Calculated properties

| Crystal | Symmetry | Functional | Formation enthalpy [eV per atom] | measured |
|---|---|---|---|---|
| K2CaPbSb2 | Ibam, No. 72 | r2SCAN+rVV10 | -0.66 | - |
| Ti2Nb10InSn3 | Pmmm, No. 47 | DFT-r2SCAN | -0.20 | - |
| RbBiMgTe3 | P21/m | r2SCAN+rVV10 | -0.82 | - |
| LiTlCeBr6 | P-31c, No. 163 | r2SCAN+rVV10 | -1.56 | - |
| Hf5TiC6 | C2/m, No. 12 | DFT-r2SCAN | -1.04 | - |
| Fe3RhIr | Cmcm, No. 63 | DFT-r2SCAN | -0.18 | - |
| HfTaGa6 | P4/mmm | DFT-r2SCAN | -0.32 | - |
| HgS | P42/mnm, No. 136 | r2SCAN+rVV10 | -0.16 | HgS (cinnabar (red), P3121): formation enthalpy -13.9 kcal/mol |
| SrNiScSe3 | Cmcm, No. 63 | DFT-r2SCAN | -1.62 | - |
| Au4GaGe | P4/mmm | DFT-r2SCAN | 0.01 | - |
| C18H20CuN2O4 | P-1, No. 2 | r2SCAN+rVV10 | -0.17 | - |
| CuAu6Al3 | P21/m, No. 11 | DFT-r2SCAN | -0.24 | - |
| ScHf2Te4 | C2/m, No. 12 | r2SCAN+rVV10 | -1.07 | - |
| SrCd2O3 | Immm | DFT-r2SCAN | -1.82 | - |
| DyFe6Ga6 | Immm | DFT-r2SCAN | -0.28 | - |
| Zr3(AsO4)4(O2)2 | P-1 | DFT-r2SCAN | -1.88 | - |